First-principles data

crystal; space group; case; theory; remark; formation energy from the elements [eV atom⁻¹]; experiment
tetragonal Ba2BiO6V; #123; -; GGA-PBE; -; -2.2; -
trigonal ordered HfSe1.5Te0.5; #164; -; DFT-LDA; doubtful: it includes the strain energy of another functional's geometry; -1.2; -
tetragonal O6PbSr2Zr; #87; -; GGA-PBE; doubtful: it includes the strain energy of another functional's geometry; -2.5; -
rutile tungsten(IV) oxide; -; -; GGA-PBEsol; -; -2.0; WO2 (P21/c): formation enthalpy -134 kcal/mol
monoclinic C3Hf2Ta; #12; C2/m ordered phase, 50% dissimilar pairs; optB88-vdW; doubtful: it includes the strain energy of another functional's geometry; -1.0; -
Y2GaAlO6; P-6m2; -; GGA-PBEsol; -; -3.1; -
Cd2MgSSe2; I-4m2; -; r²SCAN; -; -1.0; -
rhombohedral Fe5Ni12Sm2; #166; -; GGA-PBE; -; -0.2; -